Simulation summary

Task: estimate the PBE result for Fe5CuPd2N2 in I4/mmm, tetragonal.
Answer: magnetic moment 1.37 μB per atom

Q: What does r2SCAN0 give for CdCl2-type NiCl2?
A: The magnetic moment is 0.67 μB per atom.